Simulation summary

We ran DFT (PBEsol) on a (110) slab of Pb<sub>3</sub>SeTe<sub>2</sub> in I4/mmm (6.3 Å film) and found that its nearest-neighbor distance averaged over all atoms is 2.921 Å, its geometric slab thickness excluding atomic radii is 3.409 Å and its smallest interatomic separation is 2.774 Å.
When a (10-11) slab of hcp iron (5.6 Å film) is calculated with DFT (PBE) (remark: doubtful), the nearest-neighbor distance averaged over all atoms is 2.334 Å, the geometric slab thickness excluding atomic radii is 3.902 Å and the smallest interatomic separation is 2.308 Å.
When a (11-20) slab of CuPt-ordered InGaSb<sub>2</sub> in R3m (6.7 Å film) is calculated with DFT (PBEsol), the nearest-neighbor distance averaged over all atoms is 2.695 Å, the geometric slab thickness excluding atomic radii is 5.182 Å and the smallest interatomic separation is 2.636 Å.
We ran DFT (r2SCAN) on a two-dimensional crystal of Ga<sub>6</sub>TeSe<sub>2</sub>S<sub>3</sub> and found that its nearest-neighbor distance averaged over all atoms is 2.422 Å, its distance between the outermost atomic planes is 4.853 Å, its cell length a is 6.484 Å, its mean bond length at the Te site for 3-fold coordination is 2.622 Å and its mean bond length at the Se site for 3-fold coordination is 2.436 Å.
When a two-dimensional crystal of beta-hafnium nitride iodide (2 layers) is calculated with PBE+D3(BJ), the nearest-neighbor distance averaged over all atoms is 2.443 Å, the distance between the outermost atomic planes is 17.34 Å and the mean layer spacing is 10.41 Å.
We ran rev-vdW-DF2 on a two-dimensional crystal of MoSeTe in P-3m1 (2 layers) and found that its nearest-neighbor distance averaged over all atoms is 2.609 Å, its distance between the outermost atomic planes is 10.45 Å and its mean layer spacing is 7.032 Å.
We ran DFT (PBE) on a (110) slab of GeSiO<sub>4</sub> in C222<sub>1</sub> (10.2 Å film) and found that its nearest-neighbor distance averaged over all atoms is 1.678 Å, its geometric slab thickness excluding atomic radii is 6.933 Å and its smallest interatomic separation is 1.641 Å.
We ran PBE+D3(BJ) on a sheet of Al2SeS in P63mc (2 layers) and found that its nearest-neighbor distance averaged over all atoms is 2.385 Å, its distance between the outermost atomic planes is 12.85 Å and its mean layer spacing is 8.028 Å.